Within HSE, RuAl7 (P2/m) (remark: without LO-TO splitting) is found to have a highest zone-center phonon frequency of 401 cm⁻¹.
Within r2SCAN-L, Zn2Si (P-3m1) (lattice fixed to that of Zn2Ga) is found to have a calculated band gap of 0.00 eV.
Within HSE, YAu5As (P4/mmm) (remark: doubtful: it includes the strain energy of another functional's geometry) is found to have a formation energy of -0.25 eV per atom.
K2TaNbO6 (R3m) was studied in PET-OMAD-S (machine-learned potential), where its bulk modulus equals 140 GPa.
In the lab, CdS (hexagonal, P63mc) shows a band gap of 2.42 eV. Within DD-RSH-CAM, CdS (R3m) is found to have a calculated band gap of 2.70 eV.
Within SCAN, Y5Ag (P4/mmm) is found to have a density of states within about 0.2 eV of the Fermi level of 1.536 states/eV per atom.
Within LDA, K2PbZnF6 (Fm-3m) is found to have a volume of 16.0 Å³ per atom.
Within r²SCAN, ordered GeS0.2Se0.8 (I4/mmm) is found to have a volume of 21.7 Å³ per atom.
Within PET-OMAD-S (machine-learned potential), La2Ru2GeSi (P4mm) (P = 2 GPa) (remark: without LO-TO splitting) is found to have a highest zone-center phonon frequency of 343 cm⁻¹.
Within HSE, Cs2NaLuI6 (Fm-3m) is found to have a calculated band gap of 4.51 eV.
Within GGA-PBEsol, MgHfZn (P4/nmm) is found to have a formation energy of -0.10 eV per atom.
Within r²SCAN, BiTeF (P6_3mc) is found to have a static dielectric constant of 40.4.